Calculated properties

CoVO3 [P-1] by r2SCAN+U => magnetic moment 0.0 μB/atom
CdIn4As4S [R3m], at 300 K by r2SCAN+rVV10 => median free path (heat carriers) 250 nm, median speed (heat carriers) 2.0 km/s, median lifetime (heat carriers) 120 ps
AgCuGa<sub>2</sub>O<sub>4</sub> [P-6m2] by DFT-r2SCAN => percent change of axes for 1 percent of volume (a) 0.41, percent change of axes for 1 percent of volume (c) 0.18
Ba<sub>3</sub>SrRhO<sub>6</sub> [R-3c] by DFT-r2SCAN => vibrational free energy (50 K) 46 meV/atom, vibrational free energy (100 K) 43 meV/atom, vibrational free energy (200 K) 29 meV/atom, vibrational free energy (298 K) 6 meV/atom, vibrational free energy (600 K) -105 meV/atom, vibrational free energy (1000 K) -310 meV/atom
BaCdAsF [P4/nmm], free holes by HSE06+SOC => Seebeck coefficient at 900 K (doping 1e+18 per cm³) 658 μV/K, Seebeck coefficient at 900 K (doping 1e+19 per cm³) 461 μV/K, Seebeck coefficient at 900 K (doping 1e+20 per cm³) 270 μV/K, Seebeck coefficient at 900 K (doping 1e+21 per cm³) 106 μV/K
RbLiCrO<sub>4</sub> [P31c] by DFT-r2SCAN => rms displacement at 298 K (O, c) 0.164 Å, rms displacement at 298 K (O, perpendicular to c) 0.156 Å
LiClO<sub>4</sub>·3H<sub>2</sub>O [P6<sub>3</sub>mc] by r2SCAN+rVV10 and r2SCAN (remark: signs depend on the cell's orientation) => piezoelectric stress coefficient (e15) 0.00 C/m², piezoelectric stress coefficient (e31) 0.08 C/m², piezoelectric stress coefficient (e33) 0.13 C/m²
Zn<sub>2</sub>SnSiP<sub>4</sub> [I-4], mobile electrons by HSE06+SOC => highest power factor over relaxation time (with a coefficient of at least 100 microvolt per K, 300 K) 5.6 ×10¹⁰ W/(m K² s), highest power factor over relaxation time (with a coefficient of at least 100 microvolt per K, 600 K) 42 ×10¹⁰ W/(m K² s)